First-principles data

Task: estimate the PBE0-D3(BJ) on r2SCAN+rVV10 geometries result for the reaction Si-N + NH3 → Si-NH2 + H-N of one molecule with one Si-N bond in amorphous Hf2Si2O5N2 (mean over 3 typical bonds) (remark: barely checked against measurements; a learned potential made the glass; probably about 0.2 eV too low, to judge by coupled cluster on molecules; the search is unsure in glasses with a metal; at some sites the attacked bond doesn't fully break; at some sites a higher saddle may lie on the way; at some sites it includes the molecule's move from another atom, where it may react more easily).
Answer: reaction barrier measured from the molecule's most stable state beside the bond 3.13 eV

Task: estimate the r2SCAN+rVV10 result for a Br atom (bonded to Ir of the surface; one of 2 alike) of reacted Br2 (split into 2 × Br (on Ir)) on Ir(111) with a quarter monolayer of O adsorbed at fcc hollows in a (2×2) pattern (areal coverage of 0.98 per square nanometer) (remark: other products may be lower).
Answer: bond length between adsorbate Br and surface Ir 2.43 Å and z coordinate relative to the highest non-hydrogen atom of the slab without adsorbate 1.2 Å

Q: What does HSE06-D3(BJ)//r2SCAN+rVV10 give for the etch step (*F)2(*O)2(*OH)Zn → the surface without it + ZnF2(g) (ZnF2 leaving; once the site has reacted with 2 HF) on clean surface of amorphous InGaZnO₄ (1.16 nm² slab cell) (remark: not checked against measurements; one patch of a glass that a learned potential made; other bonds change too; the products lie above the transition state; the saddle covers only part of the step)?
A: The activation energy is 1.24 eV and the maximum energy climb along the path through desorption, from any state to a later one is 2.82 eV.

Q: What does HSE06 on r2SCAN+rVV10 geometries give for HfO₂:Y,Ta (6.25 and 6.25 cat%, respectively) in the monoclinic P21/c phase (stress-free, Hf₂₈Y₂Ta₂O₆₄ SQS supercell, one configuration) (remark: not checked against measurements)?
A: The relative energy with respect to the ferroelectric Pca2_1 phase is -62.1 meV per formula unit.

Task: estimate the ωB97M-V//ωB97X-D3(BJ) result for the gas-phase dissociation Te(vinyl)Cl⁻ → TeCl + C2H3⁻ (remark: not checked against measurements).
Answer: D(0 K) 3.50 eV

Task: estimate the DFT-HSE06 result for the F–F complex (FO–FO) in alpha-quartz SiO₂ (P3₂21, trigonal) (lowest-energy configuration for each charge state) (remark: the pair may not be bound; its two charges lie on unlike sites or axes; not checked against measurements).
Answer: (0/−2) level relative to the valence band maximum 7.15 eV

Task: estimate the DD-RSH-CAM result for a Ru-for-Nb substitution (RuNb) in ferroelectric LiNbO₃ (R3c, rhombohedral).
Answer: nearest-neighbor Ru-O distance (charge state 0) 1.85 Å, displacement of Ru from the lattice site in charge state 0 0.08 Å, nearest-neighbor Ru-O distance (charge state -1) 1.85 Å, displacement of Ru from the lattice site in charge state -1 0.13 Å, nearest-neighbor Ru-O distance (charge state -2) 2.01 Å and displacement of Ru from the lattice site in charge state -2 0.16 Å

Q: What does DFT-HSE06 give for wurtzite Al0.75Sc0.25N with Be on 12.5% of the cation sites and compensating vacancies on 4.17% of the N sites (stress-free, one quasi-random Al30Sc12Be6N46 cell, single domain) (remark: the same calculation in r2SCAN+rVV10 missed its lab check; functionals disagree widely)?
A: The piezoelectric modulus d33 is 4.8 pm/V and the film piezoelectric modulus d33,f under substrate clamping, along c is -1.68 pm/V.

Q: What does DFT (LDA) give for a parallel bilayer of MoS2 sliding from AbA BcB to AbA CaC stacking (at -1% biaxial strain, sites lettered from the bottom, anions in capitals) (remark: not checked against measurements)?
A: The line energy of a shear domain wall in the Frenkel-Kontorova model is 1.119 eV/nm, the tensile domain-wall energy per unit length in the FK model is 1.797 eV/nm and the tensile domain wall width (Frenkel-Kontorova model) is 5.89 nm.

Q: What does r2SCAN+rVV10 on rev-vdW-DF2 geometries give for an ordered monolayer of the amine C12H27N (R-NH2 → RNH2*, R = dodecyl) on adsorbate-free anatase TiO₂(101) (remark: not checked against measurements; a small difference, which magnifies errors)?
A: The ΔE_rxn per additional molecule for a coverage change from 2.58 to 3.45 nm⁻² (exothermic if negative) is -1.9 eV and the ΔE_rxn per additional molecule for a coverage change from 3.45 to 5.17 nm⁻² (exothermic if negative) is -2.0 eV.

Q: What does transition-state theory on r2SCAN+rVV10 give for the reaction C2H3O2* + H2 → AcOH + H* at a full inhibitor layer of acetic acid (bound by AcOH + OH* → C2H3O2* + H2O; 5.7 per nm²) on (0001) surface of wurtzite CoO bearing 5.7 bridging OH groups per square nanometre, representing cobalt native oxide (1.40 nm² surface unit cell, gas-phase pressure of 10 Pa) (remark: this method missed its lab check on layers' densities and losses; a higher saddle may lie on the way; the saddle may be that of another motion; the top comes before the co-reactant splits)?
A: The log10 of the site-normalized net reaction rate in s⁻¹ at 150 °C, with competing channels neglected is -17.4, the log10 of the site-normalized net reaction rate in s⁻¹ at 250 °C, with competing channels neglected is -12.6, the log10 of the site-normalized net reaction rate in s⁻¹ at 350 °C, with competing channels neglected is -9.3 and the log10 of the site-normalized net reaction rate in s⁻¹ at 450 °C, with competing channels neglected is -7.0.

Q: What does rev-vdW-DF2 give for the CH₃O adlayer on the Al-terminated Al₃Ta(110) surface (slab cell with a surface area of 1.4 nm²) (remark: not checked against measurements; the surface itself rearranges; may be far too high, as forms that rebuild the surface were set aside)?
A: The adlayer formation energy per adsorbate at 11.5 nm⁻², from CH₄(g), H₂O(g) and H₂(g) is 0.00 eV and the adlayer formation energy per adsorbate at 12.9 nm⁻², from CH₄(g), H₂O(g) and H₂(g) is 0.15 eV.